Calculated properties

| formula | case | method | γ_surf [J/m²] |
|---|---|---|---|
| scheelite-type CaZnF4(001) surface | 5.6 Å film | DFT-PBE | 0.38 |